[PBEsol] TiSnO4 (P2/c): crystallographic density D_x = 5.79 g/cm³
[r2SCAN] Sn2SCl2 (Pnma): crystallographic density D_x = 3.97 g/cm³, energy relative to the most stable decomposition products = 22 meV/atom, cohesive energy per atom = 3.27 eV/atom
[r2SCAN] Ga2Al7 (Cmmm): crystallographic density D_x = 3.73 g/cm³, energy relative to the most stable decomposition products = 29 meV/atom, cohesive energy per atom = 3.40 eV/atom, DOS at the Fermi level = 0.35 per eV per atom
[r2SCAN] thorium(IV) oxide (Fm-3m): crystallographic density D_x = 9.98 g/cm³, cohesive energy per atom = 8.07 eV/atom [observed: density = 10 g/cm³ (face-centred cubic), cohesive energy = 8.022 eV per atom (heats of formation)]